Calculated properties

[rev-vdW-DF2//r2SCAN+rVV10] bare monoclinic HfO2(-111), reaction H2O → OH* + H* (dissociative adsorption), 1.31 nm² cell (remark: r2SCAN+rVV10 missed its lab check on barriers; a lower path may exist): E_act (adsorbed reactants → TS) = 0.27 eV, E(TS) − E(separated reactants) = -1.04 eV, reverse barrier = 0.20 eV
[DFT (r2SCAN)] amorphous InGaZnO_x (In/Ga/Zn molar ratio 2/3/1), Ga atom (bonded to 4 O; 1.97 Å from the defect) at an O vacancy (charge +2; the missing O was bonded to 1 In and 2 Ga; nearest metals Ga at 2.0 Å, In at 2.0 Å, Ga at 3.0 Å, Ga at 3.1 Å and Ga at 3.5 Å) (remark: not checked against measurements; a learned potential made the glass; without the cell's charged background, about 0.2 eV higher per unit of positive charge; with the core hole its sign may differ): initial-state contribution to the Ga 1s binding energy shift from the average over Ga atoms in the defect-free film = 0.54 eV, Ga 1s binding energy shift without final-state effects, relative to the same atom in the absence of the defect = 0.45 eV
[HSE06 on r2SCAN geometries] amorphous In-Ga oxide (In:Ga = 1:1), O atom (bonded to 1 In and 2 Ga at 1.82 to 2.08 Å), defect-free, quenched sample 8 (remark: such values missed their lab check; a learned potential made the glass): C_Q (e²qQ/h) of ¹⁷O = 5.25 MHz
[r2SCAN ΔSCF on r2SCAN+rVV10 geometries] bare GaN(10-10), O atom (in HO2; bonded to O, and to Ga of the surface) of reacted H2O2 (split into HO2 (on Ga) and H (on N)), coverage 1.01 per nm² (remark: not checked against measurements; other products may be lower): initial-state contribution to the O 1s XPS shift relative to O bonded to H and O in the isolated H2O2 molecule = -0.60 eV
[DD-PBE0 on HSE06 geometries] BN (space group F-43m), Mn on B's site, charge -1, spin 5/2, about Td symmetry, nucleus: N with 4 B at 1.56 to 1.59 Å, 3.0 Å from the atom with the most spin, mean of 12 alike: isotropic ¹⁴N hfcc = 0.43 MHz, ¹⁴N anisotropic hyperfine constant b (A∥ = a + 2b) = 0.22 MHz, ¹⁴N quadrupole coupling constant e²qQ/h = -0.20 MHz, local spin population from Voronoi analysis = 0.007 electrons
[rev-vdW-DF2//r2SCAN+rVV10] I adsorbed on clean InP(110), coverage 10.9 nm⁻², removal of one surface atom as PI3(g), 1.47 nm² cell (remark: not checked against measurements; a rebuilt layer, which a real surface needn't reach; an upper bound): ΔE_removal at the most favorable site found, with any ligands drawn from the surface = 1.28 eV
[LC-ωPBE-D3(BJ)/SMD//B3LYP-D4] aqueous-phase Zr–O bond scission by HF + H3O⁺ in the ZrO2 model cluster ZrF3-OZr(OH)3, 3 further explicit waters, etchant at 1 mol/L, its parts already together, a path on which the metal first binds the new group (remark: this method missed its lab check; the metal has fewer neighbors than in many solids, so may react far more easily than its film; the metal may hold too few waters; ωB97M-V's barriers on metals are below measured ones; forms with a further bridge, which can be much lower, were left out): Gibbs free energy barrier at 25 °C (largest rise from the reactants or any preceding minimum) = 43.3 kJ mol⁻¹, log10(k_Eyring/s⁻¹) per bond at 25 °C with 1 mol/L pre-associated etchant = 5.2
[HSE06-D3(BJ)//r2SCAN+rVV10] non-crystalline HfOF2, reaction HfI3* + F* → Hf vacancy + HfFI3(g) at a top Hf atom (originally bonded to 6 F), 1.39 nm² cell (remark: not checked against measurements; a state may be metastable; one site of one small amorphous model): etch product desorption energy = 2.52 eV
[ωB97X-D3(BJ)] the transition state of the gas-phase protolysis Ru(CH2CHCH2)2(cod) + N2H4 → Ru(CH2CHCH2)(NH2NH)(cod) + CH3CHCH2, singlet path; cod: 1,5-cyclooctadiene: d(H–C) of the forming bond = 1.29 Å, Mayer bond order of the forming H-C bond = 0.65
[RPBE ΔSCF on r2SCAN+rVV10 geometries] Ir(111) (clean surface), C atom (bonded to 3 H and B, and to Ir of the surface; one of 3 alike) of intact adsorbed BMe3, coverage 0.98 per nm² (remark: its lab check passed, but had no case like this; at best metastable, as a reacted form is lower): E_B(C 1s) (E_F = 0, calibrated to one experimental line) = 283.68 eV
[r2SCAN+rVV10] OH-terminated α-cristobalite SiO2(101) with 4.9 single Si-OH groups per nm², band of the antisymmetric C-H stretch of CH3 bonded to N (the lower in wavenumber of 2 such; 5 modes per cell) at the reacting site after the step B-O-H* + Hf(NMe2)4 → B-O-Hf(NMe2)3* + HNMe2 (earlier: BCl3 binds at O-H and loses Cl as HCl, then H2O replaces the grafted group's Cl with OH, releasing HCl (twice)), 1.6 nm² cell (remark: such values missed their lab check in r2SCAN+rVV10; the product may have lower forms): lower end of the band's harmonic frequency range = 2959 1/cm, ν̃_harm of the band's highest-wavenumber component = 3002 1/cm
[DFT-LDA] zinc blende ZnO with Li on 4.17% of the cation sites and Sc on 4.17% of the cation sites, stress-free, one quasi-random Zn44Li2Sc2O48 cell (remark: not checked against measurements): lattice constant a = 4.495 Å
[r2SCAN+rVV10] otherwise adsorbate-free AlSb(110) surface, reaction H2(g) + CH3* → H* + CH4(g) (exchange with a surface group; the molecule's H atom bonds to the surface group's C atom, and the rest of the molecule stays on the surface) at a surface Al atom, a neighbouring Sb bears H, 1.61 nm² cell: d(H–C) at the TS (bond formed) = 1.47 Å, d(H–H) at the TS (bond cleaved) = 1.00 Å, transition-state interatomic distance of the Al–C bond broken in the reaction = 2.11 Å, lower bound on the imaginary mode frequency at the first-order saddle point = 1048 1/cm
[RPBE] Cu diffusion along the Σ5 (310)[001] symmetric tilt grain boundary in fcc Rh (remark: the same calculation in r2SCAN missed its lab check): segregation energy relative to the most stable site in bulk Rh (negative = favourable) = -0.15 eV
[RPBE on rescaled rev-vdW-DF2 geometries] single Ag_Ti substitutional defect in the first atomic layer of C54-TiSi2(131) with mixed Si/Ti termination, axes a < b < c (remark: the same calculation in rev-vdW-DF2 missed its lab check on pure metals): energy to replace one titanium atom with silver using the elemental solids as reservoirs = 1.00 eV, solute segregation energy (zero at the corresponding site 4.6 Å deep, negative where this site is more stable) = -1.97 eV
[RPBE//rev-vdW-DF2] the reaction Mo((CH3)3CN)2(N(CH3)2)2* → Mo((CH3)3CN)2(CH3NCH2)(N(CH3)2)* + H* on Si-terminated tetragonal MoSi2(112) precovered with 3.6 I per nm², 1.65 nm² cell (remark: it binds differently on the clean surface): transition-state destabilisation relative to the clean surface, both energies referenced to the gas (positive = less stable) = 0.83 eV
[r2SCAN+rVV10 + harmonic transition-state theory on rescaled rev-vdW-DF2 geometries and vibrations] inward F diffusion step at the Ti5Si3(0001) surface terminated by Si and Ti, the most weakly bound atom of an adsorbed layer of 4.2 F atoms/nm² (2 per cell), with the others left on the surface, from its most stable site on the surface to that up to 2.15 Å deep (remark: not checked against measurements; the slab may have a lower magnetic state; the saddle leads to a state with another adatom moved): log₁₀ rate constant (s⁻¹) at 200 °C = -5.6, log₁₀ rate constant (s⁻¹) at 300 °C = -2.4, log₁₀ rate constant (s⁻¹) at 400 °C = -0.3
[rev-vdW-DF2] Ta(CH3)3Cl2 adsorbed on Si-terminated TaSi2(10-12) precovered with 11.8 Si per nm², 1.53 nm² cell (remark: this method missed its lab check on clean surfaces): adsorption energy, with more negative values meaning stronger binding = -0.74 eV, E_ads − E_ads(clean surface), positive if weaker = 0.50 eV
[DFT (r2SCAN)] amorphous InGaZnO_x (In/Ga/Zn molar ratio 1/1/2), O atom (bonded to 1 In, 1 Ga and 2 Zn; 3.99 Å from the defect) at interstitial H (charge -1; as H on metal; nearest metals Zn at 1.6 Å, Ga at 1.8 Å, Zn at 2.9 Å, Ga at 3.0 Å and Ga at 3.3 Å) (remark: not checked against measurements; a learned potential made the glass; usually not the lowest form at this charge; includes a lasting rearrangement of the glass; without the cell's charged background, about 0.2 eV higher per unit of positive charge; with the core hole its sign may differ): initial-state contribution to the O 1s binding energy shift from the average over O atoms in the defect-free film = 0.35 eV, O 1s binding energy shift without final-state effects, relative to the same atom in the absence of the defect = -0.46 eV
[DFT (r2SCAN)] Pt atom dissolved interstitially in amorphous W4N, relaxed from the largest voids, mean over sites (remark: this method missed its lab check; a learned potential made the glass; some hops end in hardly any well; other atoms move most in some hops; the glass settled further at some sites; single hops understate the barrier to diffusion): lowest single-hop migration barrier = 2.21 eV, solution energy at the easiest hop's saddle against bulk Pt = 1.49 eV
[r2SCAN on r2SCAN+rVV10 geometries] Si(100)-(2×1) with the dangling bond of every dimer atom saturated by one F, C atom (bonded to 3 H and Al; one of 2 alike) of intact adsorbed AlMe2(OiPr), coverage 0.85 per nm² (remark: at best metastable, as a reacted form is lower): C Bader charge (ground state) = -0.74 e, Bader atomic charge q(C) in the core-hole final state, hole charge counted = -1.37 e, number of electrons gained by the adsorbate on core-hole formation from Bader analysis, which overestimates the charge transfer = 0.09
[RPBE//rev-vdW-DF2] surface decomposition of NiHCl* to NiCl* + H* on the Al termination of Ni2Al3(10-11) (remark: this method puts whole depositions too far uphill): ΔE_r (each adsorbed species calculated separately) = -0.10 eV
[DFT (r2SCAN)] low-density amorphous structure of InGaZnO4 at 5.24 grams per cubic centimetre, O atom (bonded to 2 Ga and 1 Zn; 2.52 Å from the defect) at an O vacancy with one H 4.2 Å away (charge -1; as H on metal; the missing O was bonded to 2 In and 1 Zn; the metals nearest to the vacant site are In at 1.6 Å, In at 1.8 Å, Zn at 2.2 Å, Zn at 2.6 Å and In at 3.4 Å) (remark: such values missed their lab check; a learned potential made the glass; metals trap two of the electrons, and in HSE06 such forms are almost never as stable as charge +1): C_Q (e²qQ/h) of ¹⁷O = 4.87 MHz, EFG asymmetry parameter η = 0.63
[r2SCAN molecular dynamics] AlF3, F primary knock-on atom (PKA), α-AlF3 structure, bonded to 2 Al, 176-atom cell at 0 K, kicked along [-0.74 -0.26 1 0.58], 97° from pointing at a bonded neighbour, on a line that passes 0.1 Å from the F atom 2.9 Å ahead, one trajectory after a recoil of 24.8 eV: E_kin of the PKA at 339.97 fs = 0.06 eV
[r2SCAN ΔSCF on HSE06 geometries] a-Al2O3-coated a-InGaZnO4, Zn atom (bonded to 3 O at 1.99 to 2.10 Å and 1 Ga at 2.46 Å; 1.8 Å from the defect's centre; 3.9 Å into the amorphous InGaZnO4 from the interface) at an O vacancy (charge 0; 3.9 Å into the amorphous InGaZnO4 from the interface) in a stack (remark: atoms' shifts narrowly missed their lab check; one small model of the interface; includes a wider rearrangement of the stack): Zn 2p binding energy shift relative to the average inside the defect-free amorphous InGaZnO4 = -0.25 eV
[HSE06 on r2SCAN+rVV10 geometries] a bilayer of GaSe-type In2SSe (S-In-In-Se from the bottom) in AbbA CaaC stacking, sites lettered from the bottom, anions in capitals (remark: not checked against measurements): calculated bandgap energy = 2.0 eV
[ωB97M-V/C-PCM//B3LYP-D4] aqueous cleavage of the Sn-O bond of Sn(OH)3-OZn(OH)(H2O)2 (a cluster model of an oxide of In, Ga, Zn or Sn, such as IGZO or ITO) by acid hydrolysis with H3O⁺, 3 further explicit waters, etchant at 1 mol/L, hydrolysis (remark: this method missed its lab check; the change with temperature is unreliable; the metal has fewer neighbors than in many solids, so may react far more easily than its film; the metal may hold too few waters; ωB97M-V's barriers on metals are below measured ones; forms with a further bridge, which can be much lower, were left out): lg(k/s⁻¹) per bond from Eyring theory at 80 °C and c(etchant) = 1 mol/L = 5.0, lg(k/s⁻¹) per bond from Eyring theory at 160 °C and c(etchant) = 1 mol/L = 6.2
[DFT (PBEsol)] single Fe adatom on monolayer WS2 (remark: the same calculation in r2SCAN+rVV10 missed its lab check on barriers): adatom migration barrier for hopping in the most favourable direction = 0.999 eV
[r2SCAN on HSE06 geometries] zircon (ZrSiO4), vacancy-F pair (V_{O}–F_{O}), charge 0, spin 1/2, about Cs symmetry (remark: this charge is never the stable one): spin population summed over all F atoms = 0.05 electrons, spin population summed over all O atoms = 0.22 electrons, spin population summed over all Si atoms = 0.36 electrons, spin population summed over all Zr atoms = 0.36 electrons
[ωB97M-V//r2SCAN+rVV10 with a CCSD(T) cluster correction] otherwise H-terminated diamond (110) surface, reaction H(g) + CH3* → CH2* + H2(g) (abstraction by a radical) at a surface C atom, a neighbouring C bears H, 1.07 nm² cell (remark: r2SCAN+rVV10 missed its lab check on barriers): barrier height referenced to the adsorbed state = 0.29 eV, apparent barrier referenced to separated reactants = 0.31 eV, ΔE‡_rev (adsorbed products) = 0.80 eV, overall activation energy, largest rise from any state to a later one, with desorption included = 0.31 eV
[DFT (PBEsol)] a single Bi adatom on Ta(100) (remark: the same calculation in r2SCAN+rVV10 missed its lab check on barriers): adatom migration barrier for hopping in the most favourable direction = 1.725 eV
[DFT (r2SCAN)] amorphous In-Ga oxide (In:Ga = 1:2), O atom (bonded to 3 Ga; to 1 In and 2 Ga without the defect; 2.97 Å from the defect) at an O vacancy holding one H (charge +1; as H on metal; the missing O was bonded to 3 Ga; nearest metals Ga at 1.7 Å, Ga at 1.9 Å, Ga at 2.2 Å, In at 3.2 Å and Ga at 3.7 Å) (remark: not checked against measurements; a learned potential made the glass; includes a lasting rearrangement of the glass; without the cell's charged background, about 0.2 eV higher per unit of positive charge; with the core hole its sign may differ): initial-state contribution to the O 1s binding energy shift from the average over O atoms in the defect-free film = 0.30 eV, O 1s binding energy shift without final-state effects, relative to the same atom in the absence of the defect = 0.28 eV